Calculated properties

- amorphous SiO2 (densified), one CO2 molecule, at one cell's bottleneck, in a ring of 8 Si and 8 O atoms, centred 2.11 Å from the nearest atom of the undisturbed glass, closest contact C to O 2.43 Å: rev-vdW-DF2 on r2SCAN+rVV10 geometries (remark: not checked against measurements; the glass is a bond-switching model; a lower path may be missing) permeation barrier (highest point on the lowest-barrier path through the glass, relative to the free gas) 2.39 eV, activation energy for diffusion, from the most stable site to the top of the easiest path through the glass 2.43 eV
- Si27C18O45H54 model of porous organosilicate glass (SiCOH) with two methyls for every three silicon atoms, one Ne atom, at one cell's bottleneck, centred 2.69 Å from the nearest atom of the undisturbed glass, closest contact Ne to H 2.71 Å: r2SCAN+rVV10 (remark: not checked against measurements; the glass is a bond-switching model; a lower path may be missing; the top is approximate, as no saddle converged) permeation barrier (highest point on the lowest-barrier path through the glass, relative to the free gas) -0.05 eV, activation energy for diffusion, from the most stable site to the top of the easiest path through the glass 0.07 eV, change in the permeation barrier due to zero-point motion 0.00 eV
- SiOCN (amorphous, 11 at% H, model formula Si40O40N18C10H14), one He atom, at one cell's bottleneck, in a ring of 7 Si, 2 N and 5 O atoms, centred 1.76 Å from the nearest atom of the undisturbed glass, closest contact He to O 2.18 Å: r2SCAN on r2SCAN+rVV10 geometries (remark: not checked against measurements; the glass is a bond-switching model) permeation barrier (highest point on the lowest-barrier path through the glass, relative to the free gas) 0.68 eV, activation energy for diffusion, from the most stable site to the top of the easiest path through the glass 0.68 eV
- Si22C22O33H66 supercell representing low-k OSG (SiCOH) with one terminal methyl per Si, one CO molecule, at one cell's bottleneck, centred 1.36 Å from the nearest atom of the undisturbed glass, closest contact C to H 2.55 Å: r2SCAN+rVV10 (remark: not checked against measurements; the glass is a bond-switching model; a lower path may be missing; the top is approximate, as no saddle converged) permeation barrier (highest point on the lowest-barrier path through the glass, relative to the free gas) 0.12 eV, activation energy for diffusion, from the most stable site to the top of the easiest path through the glass 0.37 eV, change in the permeation barrier due to zero-point motion 0.03 eV
- Si4O5N2 with an amorphous structure, one Ar atom, at one cell's bottleneck, in a ring of 6 Si, 1 N and 5 O atoms, centred 1.97 Å from the nearest atom of the undisturbed glass, closest contact Ar to O 2.54 Å: rev-vdW-DF2 on r2SCAN+rVV10 geometries (remark: not checked against measurements; a learned potential made the glass) permeation barrier (highest point on the lowest-barrier path through the glass, relative to the free gas) 2.15 eV, activation energy for diffusion, from the most stable site to the top of the easiest path through the glass 2.38 eV